Calculated properties

tetragonal GeO2, Pd at the Ge position, ground-state structure at each charge state q
functional: DD-r²SCAN
remark: the supercell may bias an open shell's anisotropy; not checked against measurements
rate of change of the formation energy with equibiaxial tensile strain in (001), charge -1, Fermi level at the top of the valence band: -153 meV/%
strain coefficient of the formation energy for uniaxial stress along [100], tension positive, charge state q = -1, E_F = VBM: -40 meV/%

c-In2O3, vacancy–Mg complex (V_In–Mg_In), ground-state structure at each charge state q
functional: HSE06 hybrid DFT
remark: the pair may not be bound; the supercell may bias an open shell's anisotropy; not checked against measurements
minimum dE_f/dε over defect orientations for biaxial tensile strain in the (001) plane, q = -3, E_F at the VBM: -75 meV/%
biaxial strain coefficient of the defect formation energy ((001) plane, tensile positive), highest value over all orientations, charge state -3, Fermi energy at the valence-band edge: -39 meV/%
minimum ∂E_form/∂ε over orientations, uniaxial tension along [110] with lateral relaxation, charge state -3, Fermi level at E_v: -47 meV/%
maximum strain derivative of the defect formation energy over orientations, uniaxial tension along [110], charge state -3, Fermi level at the VBM: 7 meV/%

zircon-type HfSiO4, Y–La complex (Y_Hf–La_Hf), ground-state structure at each charge state q
functional: HSE06 hybrid DFT
remark: the supercell may bias an open shell's anisotropy; not checked against measurements
rate of change of the formation energy with equibiaxial tensile strain in (001), charge -1, Fermi level at the top of the valence band: -468 meV/%
minimum ∂E_form/∂ε over orientations, uniaxial tension along [100] with lateral relaxation, charge state -1, Fermi level at E_v: -238 meV/%
maximum strain derivative of the defect formation energy over orientations, uniaxial tension along [100], charge state -1, Fermi level at the VBM: -207 meV/%

monoclinic HfO2 [P2_1/c], Ta–Al complex (Ta_Hf–Al_Hf), ground-state structure at each charge state q
functional: r2SCAN meta-GGA
remark: the pair may not be bound; the supercell may bias an open shell's anisotropy; not checked against measurements
rate of change of the formation energy with equibiaxial tensile strain in (001), charge -2, Fermi level at the top of the valence band: 127 meV/%
strain coefficient of the formation energy for uniaxial stress along [100], tension positive, charge state q = -2, E_F = VBM: -85 meV/%

rocksalt MgO, Na–N complex (Na_Mg–N_O), ground-state structure at each charge state q
functional: HSE06 hybrid DFT
remark: the supercell may bias an open shell's anisotropy; not checked against measurements
lower bound over defect orientations of the formation energy change per unit tensile biaxial strain in the (001) plane, defect charge 0: -126 meV/%
maximum dE_f/dε over defect orientations for biaxial tensile strain in the (001) plane, charge state 0: -113 meV/%
lowest slope of formation energy vs. tensile strain among defect orientations, uniaxial stress along [110], charge 0: -96 meV/%
rate of change of the formation energy with uniaxial-stress tensile strain along [110], q = 0, highest value over orientations: -24 meV/%

sapphire (Al2O3), N–Ge complex (N_O–Ge_Al), ground-state structure at each charge state q
functional: HSE06 hybrid DFT
remark: the supercell may bias an open shell's anisotropy; not checked against measurements
rate of change of the formation energy with equibiaxial tensile strain in (001), charge +1, Fermi level at the top of the valence band: -28 meV/%
minimum ∂E_form/∂ε over orientations, uniaxial tension along [100] with lateral relaxation, charge state +1, Fermi level at E_v: -30 meV/%
maximum strain derivative of the defect formation energy over orientations, uniaxial tension along [100], charge state +1, Fermi level at the VBM: 1 meV/%

cubic Y2O3 [Ia-3], Ge on Y's site next to N on O's site, in its lowest form at each charge
functional: DD-r²SCAN
remark: the supercell may bias an open shell's anisotropy; not checked against measurements
minimum dE_f/dε over defect orientations for biaxial tensile strain in the (001) plane, q = +1, E_F at the VBM: 56 meV/%
biaxial strain coefficient of the defect formation energy ((001) plane, tensile positive), highest value over all orientations, charge state +1, Fermi energy at the valence-band edge: 121 meV/%
minimum ∂E_form/∂ε over orientations, uniaxial tension along [110] with lateral relaxation, charge state +1, Fermi level at E_v: 2 meV/%
maximum strain derivative of the defect formation energy over orientations, uniaxial tension along [110], charge state +1, Fermi level at the VBM: 67 meV/%

m-ZrO2, Mo at the Zr position, ground-state structure at each charge state q
functional: DD-r²SCAN
remark: the supercell may bias an open shell's anisotropy; not checked against measurements
dE_f/dε for biaxial strain in the (001) plane, tension positive, q = 0: 51 meV/%
dE_f/dε (uniaxial stress ∥ [100], tensile ε > 0, q = 0): 9 meV/%